Simulation summary

formula & case & theory & remark & result \\
\hline
amorphous InZnO_x (In/Zn = 1/1) & Zn atom (with a share of the trapped electrons; neighbours O at 1.98, 1.98 and 2.12 Å; nearest metal Zn at 2.50 Å; 2.16 Å from the defect) at an O vacancy holding one H (charge -1; as H on metal; the missing O was bonded to 1 In and 3 Zn; nearest metals Zn at 2.2 Å, Zn at 2.2 Å, Zn at 2.2 Å, In at 2.3 Å and Zn at 2.7 Å) & DFT (r2SCAN) & not checked against measurements; a learned potential made the glass; it may ionize in a larger cell; metals trap two of the electrons, and in HSE06 such forms are almost never as stable as charge +1; without the cell's charged background, about 0.2 eV higher per unit of positive charge; with the core hole its sign may differ & initial-state Zn 1s binding-energy shift (relative to its element's mean in the defect-free film) 0.90 eV; initial-state Zn 1s binding-energy shift (relative to the same atom without the defect) 0.67 eV \\
amorphous InGaZnO_x (In/Ga/Zn molar ratio 2/1/3) & O atom (bonded to 2 In and 2 Zn; 3.79 Å from the defect) at an O vacancy (charge 0; the missing O was bonded to 2 In and 2 Zn; nearest metals Zn at 1.4 Å, In at 1.8 Å, Zn at 1.9 Å, In at 2.5 Å and In at 3.5 Å) & LAK on r2SCAN geometries & such values missed their lab check; a learned potential made the glass & quadrupole coupling C_Q of ¹⁷O 2.42 MHz \\